* SiO₂ (110) [I4̄2d]/tetragonal CuInS₂ (101) heterostructure: r2SCAN+rVV10 with HSE06 band edges valence-band edge of SiO₂ above that of CuInS₂ -3.72 eV, conduction-band edge of SiO₂ above that of CuInS₂ 2.91 eV